amorphous InGaZnO4, H atom (neighbours In at 1.79 Å (which has 4 O), In at 2.30 Å (4 O); nearest O at 2.61 and 2.76 Å) at an O vacancy with one H 2.3 Å away (charge -1; as H on metal; the missing O was bonded to 3 In and 1 Ga; the metals nearest to the vacant site are In at 1.9 Å, In at 1.9 Å, Ga at 2.1 Å, In at 2.6 Å and Ga at 3.6 Å) by LAK on r2SCAN geometries (remark: such values missed their lab check, which had only other elements; a learned potential made the glass; it may ionize in a larger cell; metals trap two of the electrons, and in HSE06 such forms are almost never as stable as charge +1) -> C_Q(²H) 0.052 MHz, asymmetry parameter η of the electric field gradient tensor 0.22